First-principles data

We ran DFT-r2SCAN on NaB<sub>3</sub>O<sub>5</sub> (space group Cc) and found that its shear modulus is 26 GPa and its Young's modulus is 68 GPa. We ran r2SCAN+rVV10 on Sb<sub>3</sub>O<sub>2</sub>ClF<sub>4</sub> (space group P-1) and found that its energy of formation is -1.98 eV/atom.